Formula	Symmetry	System	Functional	Remark	Result
La2 P1 Te1	P4/mmm	-	DFT-PBEsol	-	DOS within ~0.2 eV of EF 0.394 states/eV per atom; Fermi velocity averaged over the Fermi surface 6.578 10⁵ m/s; modulus of rigidity (Hill average) 38.18 GPa; Hill-averaged Young's modulus 97.11 GPa; second-order elastic constant C11 120.5 GPa; second-order elastic constant C12 73.56 GPa
Li3Lu2ScPt3Sn3	Imm2	on the lattice of Li3Lu2ScPt3Ge3	DFT-HSE06	-	computed minimum direct energy gap 1.375 eV
Cu2 Pd1 Sn4	R-3m	-	DFT-r2SCAN	without LO-TO splitting	highest-frequency Γ mode without LO–TO splitting 192 1/cm
Hf4 Si4 Ta1 W3	I-42m	-2.25% (001) biaxial strain	DFT-HSE06	doubtful	DOS within ~0.4 eV of EF 0.354 states/eV per atom
Cd4 Mg1 Se1 Te4	R3m	-	PET-OMAD-S+D3(BJ) (machine-learned potential)	-	modulus of rigidity (Hill average) 11.66 GPa; Hill-averaged Young's modulus 32.19 GPa; second-order elastic constant C11 65.40 GPa; second-order elastic constant C12 37.01 GPa; second-order elastic constant C13 33.06 GPa; second-order elastic constant C33 68.31 GPa
Al2 As1 Sb1	P3m1	-	DFT (LDA)	-	reciprocal of the direction-averaged inverse hole effective mass 0.241 m_e; modulus of rigidity (Hill average) 35.45 GPa; Hill-averaged Young's modulus 89.61 GPa; second-order elastic constant C11 115.0 GPa; second-order elastic constant C12 41.59 GPa
Ge1 Nb1 Ti1	I4/mmm	-	DFT-PBEsol	without LO-TO splitting	highest-frequency Γ mode without LO–TO splitting 378 1/cm
Al5 As1 N2 P2	R3m	-	DFT-r2SCAN	-	unit-cell parameter a 3.586 angstrom; unit cell dimension c 44.64 angstrom; calculated density 3.004 g/cm³; nearest-neighbor distance averaged over all atoms 2.115 angstrom; shortest center-to-vertex distance in the P coordination polyhedron 2.274 angstrom; maximum first-shell P–neighbour separation r_max 2.343 angstrom